## TlAg2AuF8 in P-1
r2SCAN shifted to the HSE06 gap results
refractive index at 589 nm (at 47° from a): 1.77
refractive index at 589 nm (at 30° from b): 2.15
refractive index at 589 nm (at 44° from a): 2.20

## lintisite (Na3LiTi2Si4O14·2H2O)
r2SCAN shifted to the HSE06 gap results
refractive index at 589 nm (at 11° from a): 1.71
refractive index at 589 nm (along b): 1.72
refractive index at 589 nm (at 10° from c): 1.74

## orthorhombic RuBrF3 in Cmmm, #65
r2SCAN+rVV10 shifted to the HSE06 gap results
refractive index at 589 nm (along a): 2.12
refractive index at 589 nm (along b): 2.11
refractive index at 589 nm (along c): 2.36

## monoclinic BaSr7Mn3Ti5O24 in Cm, #8
r2SCAN+U shifted to the HSE06 gap results
refractive index at 589 nm (along c): 2.46
refractive index at 589 nm (along b): 2.55
refractive index at 589 nm (along a): 2.56

## monoclinic Pb2MnSnCl8 in P2/m, #10
r2SCAN+U+rVV10 shifted to the HSE06 gap results
refractive index at 589 nm (at 41° from c): 2.09
refractive index at 589 nm (at 40° from a): 2.13
refractive index at 589 nm (along b): 2.14

## Mg2Zn2As3 in C2/m
r2SCAN shifted to the HSE06 gap results
refractive index at 589 nm (along b): 3.73
refractive index at 589 nm (at 10° from a): 4.16
refractive index at 589 nm (nearly perpendicular to the ab plane): 4.42

## triclinic Li2NiW2O8 in P-1, #2
r2SCAN+U shifted to the HSE06 gap results
refractive index at 589 nm (at 33° from c): 2.12
refractive index at 589 nm (at 30° from a): 2.20
refractive index at 589 nm (at 57° from b): 2.26

## monoclinic Rb2Pb3Br8 in C2/m, #12
r2SCAN shifted to the HSE06 gap + SOC results
refractive index at 589 nm (at 7° from a): 2.03
refractive index at 589 nm (nearly perpendicular to the ab plane): 2.05
refractive index at 589 nm (along b): 2.06

## triclinic La6TcBr10 in P-1, #2
r2SCAN+rVV10 shifted to the HSE06 gap results
refractive index at 589 nm (at 42° from a): 2.38
refractive index at 589 nm (at 30° from b): 2.37
refractive index at 589 nm (at 19° from c): 2.73

## orthorhombic C6H5N3O2 in P2_12_12_1, #19
r2SCAN+rVV10 shifted to the HSE06 gap results
refractive index at 589 nm (along a): 2.07
refractive index at 589 nm (along b): 2.73
refractive index at 589 nm (along c): 2.09

## monoclinic Ag3In2(PO4)3 in C2/c, #15
r2SCAN shifted to the HSE06 gap results
refractive index at 589 nm (nearly perpendicular to the ab plane): 1.81
refractive index at 589 nm (along b): 1.81
refractive index at 589 nm (at 4° from a): 1.83

## orthorhombic NaCd2F5 in Cmcm, #63
r2SCAN shifted to the HSE06 gap results
refractive index at 589 nm (along a): 1.44
refractive index at 589 nm (along b): 1.45
refractive index at 589 nm (along c): 1.44

## trigonal KHoCr2O8 in P-3m1, #164
r2SCAN shifted to the HSE06 gap results
refractive index at 589 nm (across c): 1.98
refractive index at 589 nm (along c): 2.01

## monoclinic TlLu(CO3)2 in C2/c, #15
r2SCAN shifted to the HSE06 gap + SOC results
refractive index at 589 nm (at 28° from c): 1.73
refractive index at 589 nm (along b): 1.86
refractive index at 589 nm (at 46° from a): 1.88

## monoclinic europium(III) tungstate in C2/c, #15
r2SCAN shifted to the HSE06 gap results
refractive index at 589 nm (along b): 1.99
refractive index at 589 nm (along c): 2.03
refractive index at 589 nm (perpendicular to the bc plane): 2.06

## rhombohedral Ag2NpI6 in R3, #146
r2SCAN+rVV10 shifted to the HSE06 gap results
refractive index at 589 nm (across c): 2.26
refractive index at 589 nm (along c): 2.41

## Sr5CaBr12 in C2/m
r2SCAN+rVV10 shifted to the HSE06 gap results
refractive index at 589 nm (perpendicular to the ab plane): 1.75
refractive index at 589 nm (along b): 1.78
refractive index at 589 nm (along a): 1.78

## triclinic barium oxalate in P-1, #2
r2SCAN shifted to the HSE06 gap results
refractive index at 589 nm (at 45° from c): 1.51
refractive index at 589 nm (at 40° from a): 1.67
refractive index at 589 nm (at 39° from b): 1.82

## monoclinic FrCu2ICl2 in P2_1/m, #11
r2SCAN+rVV10 shifted to the HSE06 gap results
refractive index at 589 nm (at 48° from a): 1.96
refractive index at 589 nm (along b): 2.00
refractive index at 589 nm (at 28° from c): 2.02

## orthorhombic Cu2SiTe3 in Fdd2, #43
r2SCAN+rVV10 shifted to the HSE06 gap results
refractive index at 589 nm (along a): 3.28
refractive index at 589 nm (along b): 3.52
refractive index at 589 nm (along c): 3.55

## Cs2Sc2Sb2O7 in P-3m1
r2SCAN shifted to the HSE06 gap results
refractive index at 589 nm (across c): 1.82
refractive index at 589 nm (along c): 1.78

## rhombohedral FrBiO3 in R-3, #148
r2SCAN shifted to the HSE06 gap results
refractive index at 589 nm (across c): 2.13
refractive index at 589 nm (along c): 2.05

## orthorhombic Hg2AsCl in Pmma, #51
r2SCAN+rVV10 shifted to the HSE06 gap results
refractive index at 589 nm (along a): 2.76
refractive index at 589 nm (along b): 4.50
refractive index at 589 nm (along c): 3.06

## monoclinic Li2Mn3CrO8 in C2/m, #12
r2SCAN+U shifted to the HSE06 gap results
refractive index at 589 nm (at 14° from a): 2.27
refractive index at 589 nm (at 47° from c): 2.30
refractive index at 589 nm (along b): 2.37